crystal	symmetry	functional	compression modulus [GPa]
rubidium magnesium oxide (Rb₂MgO₂)	#72	HSE	39